First-principles data

- HgS (space group P3221), Sb substituting for S, 1 in 12: DFT (PBE) substitution energy 1.2 eV
- osbornite (titanium nitride), Ti-site vanadium, 1 in 16: DFT (PBE) (remark: doubtful) substitution energy 1.5 eV
- InAl2Sb3 (space group P1), Sn substituting for Al (site 2 of 4), 1 in 8: MACE-MPA-0 (machine-learned potential) substitution energy 0.6 eV
- zinc-blende aluminum antimonide, Al-site Ga (GaAl), 1 in 16: PET-OMat-S (machine-learned potential) substitution energy 0.0 eV
- TaWMo2 (space group Fm-3m), Ag substituting for Mo, 1 in 16: MACE-MPA-0 (machine-learned potential) substitution energy 2.0 eV
- CuO2Sn (space group P4mm), Cu-site Cd (CdCu), 1 in 8: PBE+D3(BJ) substitution energy -1.2 eV
- C2MoSi (space group P63mc), Si-site Ga (GaSi), 1 in 8: r2SCAN meta-GGA substitution energy 1.0 eV
- Si6TaW2 (space group C2/m), W-site Hf (HfW), 1 in 6: MACE-MPA-0 (machine-learned potential) substitution energy 0.3 eV